Computed values

When La on Hf's site near the interface of monoclinic HfO2(001) on amorphous SiO2 (0.9 Å into the monoclinic HfO2 from interface 2, at a site bonded to 7 O) is calculated with HSE (remark: one site in one model; a metastable level; this method missed its lab check), the unrelaxed (vertical) level for charge 0→-1, measured up from the VBM of monoclinic HfO2 is 3.19 eV, the E(q = -1, geometry of q = 0) − E(q = -1, relaxed geometry) is 1.73 eV, the unrelaxed (vertical) level for charge -1→0, measured up from the VBM of monoclinic HfO2 is 0.18 eV, the E(q = 0, geometry of q = -1) − E(q = 0, relaxed geometry) is 1.28 eV and the mass-weighted displacement ΔQ between charge states 0 and -1 is 4.0 amu^½ Å.